Simulation summary

DFT-PBEsol predicts that diffusion of Pd along the boundary of a Σ7 (321)[-111] symmetric tilt bicrystal of fcc Au (remark: the same calculation in r2SCAN missed its lab check) has an energy of the segregated solute minus that at its most stable site in bulk Au of 0.03 eV.